Simulation summary

Formula	Case	Theory	Remark	Result
solid Sn(tBu)2(OAc)2	crystalline molecular solid, P21/c symmetry, primitive-cell Z = 4	rev-vdW-DF2	this method missed its lab check on differences between like compounds; this functional's sublimation energies depend on the pseudopotentials	static-lattice sublimation energy 114.1 kJ/mol; heat of sublimation at 298 K (approximated as static energy − 2RT) 109.1 kJ/mol; crystal dissociation energy into unrelaxed monomers 125.5 kJ/mol; intramolecular energy change on going from the crystal conformation to the relaxed gas-phase conformation -11.4 kJ/mol
solid W(C5H5)(CO)3H	molecular crystal, space group P21/c, 4 formula units per primitive cell	PBE0-D4//rev-vdW-DF2	the same calculation in rev-vdW-DF2 missed its lab check on differences between like compounds	static-lattice sublimation energy 87.4 kJ/mol; solid-to-gas enthalpy change at 298 K 82.4 kJ/mol; D4 term of the sublimation energy excluding zero-point and thermal effects 81.3 kJ/mol
sublimation 1/2 Zn2(C5H11N2)4(s) → ZnC10H22N4(g) (C5H11N2 has SMILES C=C(C)[N-]N(C)C)	crystalline molecular solid of P21 symmetry, 2 formula units per primitive unit cell	PBE0-D4//rev-vdW-DF2	the same calculation in rev-vdW-DF2 missed its lab check on differences between like compounds	static-lattice sublimation energy 141.3 kJ/mol; heat of sublimation at 298 K (approximated as static energy − 2RT) 136.3 kJ/mol
solid In(C9H19N)(C3HF6O)3 (C9H19N has SMILES CC1(C)CCCC(C)(C)N1, C3HF6O has SMILES [O-]C(C(F)(F)F)C(F)(F)F)	molecular crystal, space group P21/c, 4 formula units per primitive cell	r2SCAN+rVV10//rev-vdW-DF2	the same calculation in rev-vdW-DF2 missed its lab check on differences between like compounds	static-lattice sublimation energy 162.8 kJ/mol; solid-to-gas enthalpy change at 298 K 157.8 kJ/mol
solid Zr(C8H16NO)4 (C8H16NO has SMILES CC(C)N=C([O-])C(C)(C)C)	molecular crystal, space group Cc, 2 formula units per primitive cell	r2SCAN-D4//rev-vdW-DF2	the same calculation in rev-vdW-DF2 missed its lab check on differences between like compounds	static-lattice sublimation energy 136.3 kJ/mol; solid-to-gas enthalpy change at 298 K 132.9 kJ/mol; D4 term of the sublimation energy excluding zero-point and thermal effects 104.4 kJ/mol
solid Ru(C8H10O)(acac)2 (C8H10O has SMILES C1=CC2CC=CC(C1)O2)	molecular crystal, space group P-1, 2 formula units per primitive cell	r2SCAN-D4//rev-vdW-DF2	the same calculation in rev-vdW-DF2 missed its lab check on differences between like compounds	static-lattice sublimation energy 131.1 kJ/mol; heat of sublimation at 298 K (approximated as static energy − 2RT) 126.2 kJ/mol; D4 term of the sublimation energy excluding zero-point and thermal effects 85.7 kJ/mol
sublimation of 1/4 Mo4F20(s) to MoF5(g)	molecular crystal, space group C2/m, Z = 1 in the primitive cell	rev-vdW-DF2	this method missed its lab check on differences between like compounds; this functional's sublimation energies depend on the pseudopotentials	static-lattice sublimation energy 101.9 kJ/mol; solid-to-gas enthalpy change at 298 K 96.8 kJ/mol
solid-state Sn(C14H22N2)	molecular crystal, space group Cmcm, 2 formula units per primitive cell	rev-vdW-DF2	this method missed its lab check on differences between like compounds; this functional's sublimation energies depend on the pseudopotentials	static-lattice sublimation energy 112.2 kJ/mol; solid-to-gas enthalpy change at 298 K 109.3 kJ/mol; crystal dissociation energy into unrelaxed monomers 114.7 kJ/mol; intramolecular energy change on going from the crystal conformation to the relaxed gas-phase conformation -2.5 kJ/mol